Calculated properties

We ran HSE06+D3(BJ) on SbTeBr (C2/m) and found that its calculated maximum bandgap in the neighbourhood of the Fermi energy is 1.189 eV and its calculated energy gap between occupied and unoccupied states is 1.189 eV.
When the L12 TiIr$_3$(311) surface (Pm$\bar{3}$m, No. 221) (3.5 Å thick layer) is calculated with r²SCAN, the density of states within about 0.2 eV of the Fermi energy is 1.240 states/eV per atom.
We ran rSCAN on ZrTiB (Cm, No. 8) and found that its density of states within about 0.4 eV of the Fermi energy is 0.765 states/eV per atom.
We ran HSE06 on SrPdPb$_3$ (Fmm2, No. 42) and found that its V/N is 29.2 A^3/atom.
When an Ag substitutional on Al in 211 MAX phase Nb$_2$AlC (x_Ag = 12.5%) is calculated with HSE06, the density of states within about 0.4 eV of the Fermi energy is 0.332 states/eV per atom.
We ran PBEsol on an Al substitutional on Mn in RbMnI$_3$ (P6$_3$/mmc, No. 194) (1/6 substitution) and found that its net spin magnetisation per cell is 4.002 Bohr magnetons and its largest on-site spin moment is 4.248 Bohr magnetons.
We ran r²SCAN on V3Mo (Immm) and found that its V/N is 13.8 A^3/atom.
We ran r²SCAN on an Al substitutional on Ga in GaSiTe$_4$ (I$\bar{4}$, No. 82) (1/8 substitution) and found that its energy of substitution is -0.32 eV.